| Compound | Space group | System | Theory | Remark | Result |
|---|---|---|---|---|---|
| 4H-SiC | - | Cl at the C position (Cl_C), 4H host, defect of charge +3 at the C site having 4 Si atoms 1.89 Å away | r²SCAN | such values missed their lab check; the frozen core may make Si's shifts 10 to 20% too large | initial-state Si 2p BE shift vs. the perfect crystal (avg. of 3 atoms, 2.3 Å from defect center) 2.03 eV; Si 2p E_B(defective) − E_B(pristine) in the initial-state picture for an atom 2.4 Å from the defect centre 2.07 eV; Si 2p E_B(defective) − E_B(pristine) in the initial-state picture for an atom 3.2 Å from the defect centre 1.40 eV |
| diamond cubic Si | Fd-3m | Ge on Si's site next to Te on Si's site, charge +2 | r²SCAN | such values missed their lab check; one k-point can split like atoms by about 0.3 eV; the frozen core may make Si's shifts 10 to 20% too large | initial-state Si 2p BE shift vs. the perfect crystal (avg. of 3 atoms, 3.0 Å from defect center) 0.70 eV; initial-state Si 2p BE shift vs. the perfect crystal (avg. of 3 atoms, 3.3 Å from defect center) 1.31 eV; initial-state Si 2p BE shift vs. the perfect crystal (avg. of 4 atoms, 4.0 Å from defect center) 0.54 eV; initial-state Si 2p BE shift vs. the perfect crystal (avg. of 2 atoms, 4.1 Å from defect center) 0.63 eV; initial-state Si 2p BE shift vs. the perfect crystal (avg. of 3 atoms, 4.8 Å from defect center) 0.45 eV; Si 2p E_B(defective) − E_B(pristine) in the initial-state picture for an atom 5.1 Å from the defect centre 0.61 eV |